{"compound": "InGaZnO4 in a low-density amorphous state at 5.24 g/cm³", "system": "Ga atom (neighbours O at 1.82, 1.85, 1.86 and 1.91 Å; nearest metal Ga at 2.76 Å; 1.93 Å from the defect) at an O vacancy (charge +2; the missing O was bonded to 1 In and 2 Ga; nearest metals Ga at 1.9 Å, Ga at 2.2 Å, In at 2.7 Å, Ga at 3.2 Å and Zn at 3.5 Å)", "method": "LAK on r2SCAN geometries", "remark": "such values missed their lab check; a learned potential made the glass", "quadrupole coupling C_Q of ⁷¹Ga [MHz]": 28.8, "field-gradient asymmetry η": 0.20}